{"formula": "NiAuCd2", "sg": "R3m, #160", "xc": "PET-OMat-S (machine-learned potential)", "K_0 [GPa]": 83}
{"formula": "ZnCdAl2Br8", "sg": "P1", "xc": "SevenNet-l3i5+D3(BJ) (machine-learned potential)", "K_0 [GPa]": 8}
{"formula": "SnSbSe3", "sg": "R-3, #148", "xc": "SevenNet-0+D3(BJ) (machine-learned potential)", "remark": "doubtful: it relaxed to a cell whose proportions differ from the given one's by over 8%", "K_0 [GPa]": 36}
{"formula": "Ba2SrNSb", "sg": "P4/mmm, #123", "xc": "DFT-PBEsol", "K_0 [GPa]": 44}